First-principles data

compound & system & theory & largest surface-ward force on the departing fragment [eV/Å] & rise of the departing fragment at the maximum attractive force [Å] \\
\hline
reconstructed, initially unterminated m-HfO$_{2}$(001) with 2 F substituting for each O (2.8 per nm²) & recoil ejection of HfF from the surface, kick along the outward normal to the group HfF as a whole with ligands that it shared with its neighbours, which has 4 Hf-O, 1 Hf-F and 1 F-Hf bonds to the surface and whose Hf lies 1.21 Å below the highest atom, 1.06 nm² cell at 0 K, one trajectory after a recoil of 21.16 eV, the departing fragment being the kicked atoms with any ligands that hung on them, less any that have broken away & r2SCAN molecular dynamics & 6.62 & 1.79 \\
HCl-modified H:Si(100)-(2×1) (3.4 added HCl/nm², originally one H per dimer atom) & recoil ejection of Cl from the surface, kick along the outward normal to the Cl atom, which has 1 Cl-Si bond to the surface and is outermost, 1.18 nm² cell at 0 K, one trajectory after a recoil of 4.685 eV, the departing fragment being the kicked atoms with any ligands that hung on them, less any that have broken away & r2SCAN molecular dynamics & 2.78 & 1.98 \\